Calculated properties

When the (150) TaMoB surface (Cmcm) is calculated with r²SCAN, the surface energy is 3.36 J m⁻².
We ran HSE06 on K4MgBr6 (R-3c) and found that its calculated band gap is 5.31 eV.
We ran r²SCAN on Ti2S (Pnnm) and found that its formation energy is -1.21 eV per atom.
When Ge5Te6 (C2/m) is calculated with r²SCAN, the ρ_calc is 6.19 g/cm^3, the energy relative to competing phases is 73 meV atom⁻¹, the cohesive energy (E_coh) is 2.99 eV per atom and the D(EF) is 0.56 per eV per atom.
We ran rev-vdW-DF2 on ZrMo2O8 (P-3m1) and found that its magnetic moment per atom is 0.00 Bohr magnetons per atom.
When CsSb2F7 (C2/c) is calculated with r²SCAN+rVV10, the formation energy is -2.70 eV per atom.
We ran r²SCAN on Sr2Pt4SbAs2 (I-4m2) and found that its formation energy is -0.86 eV per atom.
When a dilute Nb solute in MoRu3 (P-6m2) is calculated with r²SCAN, the Nb solution energy E_sol is -0.80 eV, the dissolution energy of niobium at saturation is -0.09 eV and the volume change per Nb solute atom is 4.0 Å³.
We ran r²SCAN+rVV10 on Mg2HgTe3 (Cc) and found that its modulus of rigidity is 13 GPa and its modulus of elasticity in tension is 35 GPa.
We ran HSE06 on ScSbO4 (Cmmm) and found that its calculated band gap is 3.46 eV.
We ran r²SCAN+rVV10 on a neutral Se monovacancy in Na2SnSe3 (Cc) (Se-rich chemical potentials) and found that its defect formation energy is 1.08 eV.
When lithiotantite (LiTa3O8) is calculated with HSE06, the calculated direct band gap is 5.33 eV, the ρ_calc is 8.18 g/cm^3 and the energy relative to competing phases is -6 meV atom⁻¹.
When the (102) La3IrGe2 surface (Pnma) is calculated with r²SCAN, the surface energy is 0.97 J m⁻².
When GdCuGe (P63/mmc) is calculated with r²SCAN, the formation energy is -0.72 eV per atom.
When SiSe (Cmc21) is calculated with the study of doping limits (r²SCAN+rVV10, against HSE06's band edges), the n-type Fermi-level pinning position below the conduction band edge is -0.31 eV and the p-type pinning energy relative to the VBM is -1.33 eV.
When the (10-14) YScS2 surface (R-3m) is calculated with r²SCAN+rVV10, the workfunction is 2.52 eV.
When K2PbCl4 (Pbam) is calculated with DD-r²SCANH with spin-orbit coupling, the calculated band gap is 5.30 eV.
When Hf5Zr3N2 (Ibam) is calculated with r²SCAN, the volume is 18.6 Å³/atom.
We ran r²SCAN on Zn7Au(O2)8 (P-1) and found that its formation energy is -0.69 eV per atom.
Measurements on SiO2 (P42/mnm) find a formation enthalpy of -874.4 kJ/mol (stishovite, 298 K). We ran B3LYP on stishovite (SiO2) and found that its formation energy is -2.74 eV per atom.
We ran r²SCAN on the (21-30) surface of Zr2Fe12P7 (P-6) and found that its surface energy is 2.02 J m⁻².
When P (Cmce) is measured, the density is 2.62 g/cm³ (black, 298 K) and the cohesive energy is 3.43 eV per atom (black phosphorus). We ran r²SCAN+rVV10 on orthorhombic black P and found that its ρ_calc is 2.61 g/cm^3, its energy relative to competing phases is 0 meV atom⁻¹ and its cohesive energy (E_coh) is 3.55 eV per atom.
When Mn5Ge (Amm2) is calculated with r²SCAN, the volume is 14.5 Å³/atom.
We ran r²SCAN+rVV10 on the (112) CsI2 surface (I4/mmm) and found that its surface energy is 0.16 J m⁻².
When Y2IrAl8 (P4/mmm) is calculated with r²SCAN, the ρ_calc is 4.79 g/cm^3, the energy relative to competing phases is 25 meV atom⁻¹, the cohesive energy (E_coh) is 4.61 eV per atom and the D(EF) is 0.26 per eV per atom.
We ran r²SCAN on a neutral N monovacancy in Sc8ZrN6 (R-3) (N-rich chemical potentials) and found that its defect formation energy is 5.01 eV.
We ran r²SCAN+rVV10 on SrCu2O2 (I41/amd) and found that its volume is 14.4 Å³/atom.
When CuNi2Te4 (Fd-3m) is calculated with r²SCAN, the ρ_calc is 7.28 g/cm^3, the energy relative to competing phases is 7 meV atom⁻¹, the cohesive energy (E_coh) is 3.37 eV per atom and the D(EF) is 0.51 per eV per atom.
We ran r²SCAN on Ta3Re (Fm-3m) and found that its bulk elastic modulus is 250 GPa.
When the (011) surface of CoNi3Si4 (Pm) is calculated with RPBE, the N adsorption energy (RPBE) is 0.30 eV.
When Zn in an interstitial position in Ga2MoO6 (P42/mnm) is calculated with r²SCAN, the intercalation voltage for one added Zn atom is 0.33 V, the volume change on inserting one Zn atom is 18.8 Å³ and the M_tot(host cell + one Zn atom) − M_tot(host cell) is 2 μ_B.
We ran r²SCAN on UHf4C5 (R-3m) and found that its elongation of the Wulff shape is 1.01, its Wulff shape flatness is 1, its weighted surface energy of the Wulff shape is 1.71 J m⁻², its formation energy of a 5-nanometer particle is -0.704 eV per atom and its equilibrium crystal shape (ECS) sphericity Ψ is 0.81.